crystal & symmetry & functional & net moment [μB/atom] \\
\hline
GeAs2 & Pmc21 & optB86b-vdW & 0.00 \\
ZnAg$_2$SiO$_4$ & P2/c & DFT (r2SCAN) & 0.00 \\
VKBr$_6$ & C2/c & r2SCAN+rVV10 & 0.00 \\
NpLi$_5$O$_6$ & C2/m & DFT (r2SCAN) & 0.00 \\
Pt$_2$La$_5$ & C2/c & DFT (PBEsol) & 0.00 \\
TaOF$_3$ & Cmcm & r2SCAN+rVV10 & 0.00 \\
BiLu$_2$As & P6$_3$/mmc & DFT (r2SCAN) & 0.00 \\
PdHgPb & F-43m & DFT (r2SCAN) & 0.00 \\
Hf3ZrP4 & P3m1 & DFT (r2SCAN) & 0.00 \\
LaPaN2Se & Amm2 & r2SCAN+rVV10 & 0.00 \\
FeNi$_2$SbO$_6$ & R$\bar{3}$ & r2SCAN+U & 0.00 \\
XeIBr & P21/c & DFT (r2SCAN) & 0.00 \\